When Hg substituting for Al in Ga3AlPAs3 [Pmm2] (1 in 4) is calculated with r2SCAN+SOC (remark: doubtful), the substitution energy E_sub is 2.1 eV.
We ran PET-MAD-S 1.6 (machine-learned potential) on a Nb(Zr) center in Zr2TiIr2In3 [No. 38] (1/6 substitution) and found that its substitution energy E_sub is 1.2 eV.
When Hf substituting for Ti in Ti3Zn3N [Fd-3m] (1 in 12) is calculated with r²SCAN, the substitution energy E_sub is 0.1 eV.
We ran N12 on Fe substituting for Ru in RuCo2Ni [P-6m2] (1 in 9) (remark: doubtful: it includes the strain energy of another functional's geometry) and found that its substitution energy E_sub is -0.3 eV.
We ran PBEsol on a Cd(In) center (site 2 of 2) in In2GaP3 [No. 4] (1/8 substitution) and found that its substitution energy E_sub is 0.9 eV.
When an As(Se) center (site 1 of 7) in TaMo3Se7Te [No. 1] (1/14 substitution) is calculated with HSE06+D3(BJ) (remark: doubtful: it includes the strain energy of another functional's geometry), the substitution energy E_sub is 1.6 eV.
When a Sb(As) center (site 4 of 4) in Al7P3As4 [No. 1] (1/8 substitution) is calculated with TPSS (remark: doubtful: it includes the strain energy of another functional's geometry), the substitution energy E_sub is 1.0 eV.
We ran r²SCAN on a Co(Mn) center (site 2 of 2) in CaMn2SnO6 [No. 146] (1/8 substitution) (remark: doubtful: two programs disagree under PBEsol) and found that its substitution energy E_sub is 1.9 eV.
When I substituting for Se (site 2 of 3) in TaWSSe3 [P-3m1] (1 in 18) is calculated with r2SCAN+D3(BJ), the substitution energy E_sub is 0.4 eV.
We ran optPBE-vdW on a Ti(Mn) center in CrMnAs [No. 129] (1/8 substitution) (remark: doubtful: it includes the strain energy of another functional's geometry) and found that its substitution energy E_sub is -1.2 eV.
We ran LDA on an Ag(Mg) center in MgZrSb2 [No. 164] (1/9 substitution) (remark: doubtful: it includes the strain energy of another functional's geometry) and found that its substitution energy E_sub is 0.9 eV.
We ran OFR2 on Hf substituting for Nb in SrNbIr [P4/nmm] (1 in 8) (remark: doubtful: it includes the strain energy of another functional's geometry) and found that its substitution energy E_sub is -0.8 eV.
We ran HSE06 on Hf substituting for Ta in TaVMo6 [P4/mmm] (1 in 4) (remark: doubtful: it includes the strain energy of another functional's geometry) and found that its substitution energy E_sub is 0.7 eV.
When a S(N) center in HfTiN [No. 156] (1/9 substitution) is calculated with AM05 (remark: doubtful: it includes the strain energy of another functional's geometry), the substitution energy E_sub is 1.4 eV.
When a Ca(Zr) center in tetragonal zirconia (1/16 substitution) is calculated with r2SCAN+D3(BJ)-ATM, the substitution energy E_sub is 7.2 eV.
When Ge substituting for Sn (site 2 of 3) in AuCu2Sn3 [P-3m1] (1 in 18) is calculated with PBEsol, the substitution energy E_sub is 0.4 eV.
We ran MS0 on a Sn(Ta) center (14-fold site) in Ta5Al3 [No. 69] (1/20 substitution) (remark: doubtful: it includes the strain energy of another functional's geometry) and found that its substitution energy E_sub is 0.9 eV.
We ran HSE06 on a Te(S) center in BeCd3S4 [No. 215] (1/16 substitution) (remark: doubtful: it includes the strain energy of another functional's geometry) and found that its substitution energy E_sub is 0.9 eV.
We ran PBEsol on a Cd(Al) center (site 3 of 4) in Ti2TaAl9 [No. 2] (1/18 substitution) and found that its substitution energy E_sub is 1.3 eV.
We ran AM05 on a Cd(In) center (site 2 of 2) in TlInBr3 [No. 146] (1/6 substitution) (remark: doubtful: it includes the strain energy of another functional's geometry) and found that its substitution energy E_sub is 0.4 eV.
When an In(Ag) center in PtAgCu8Al2 [No. 1] (1/4 substitution) is calculated with HSE06, the substitution energy E_sub is -0.2 eV.
We ran PET-OMat-S (machine-learned potential) on a Ce(Nb) center in Cu3Nb2O8 [No. 2] (1/4 substitution) (remark: not the ground state) and found that its substitution energy E_sub is -0.8 eV.
We ran PBEsol on a Sn(Sb) center (site 6 of 8) in In3GaSb4 [No. 8] (1/24 substitution) and found that its substitution energy E_sub is 0.6 eV.
When a Sb(As) center in Th3P4-type Pa3As4 (1/16 substitution) is calculated with PBEsol, the substitution energy E_sub is 1.2 eV.